Computed values

| compound | case | functional | remark | E_abs for hole photoemission to the valence band from q = 0 (vertical) [eV] |
|---|---|---|---|---|
| rutile (TiO2) | Ti monovacancy (VTi), total spin moment of 2 μB in the 0 charge state and 1 μB in the -1 charge state | HISS | one charge is never the lowest (negative U); depends on the cell's size; the host also self-traps holes; such values missed their lab check | 3.73 |